Calculated properties

compound & space group & method & result \\
\hline
In$_{2}$Te$_{2}$S & C2/m & r2SCAN+rVV10 & energy above hull 65 meV/atom; cohesive energy 3.15 eV/atom; density 4.94 g/cm³; formation energy with spin-orbit coupling -0.469 eV/atom \\
CaRuO4 & I41/amd & r²SCAN & energy above hull 57 meV/atom; cohesive energy 5.05 eV/atom; density 3.85 g/cm³ \\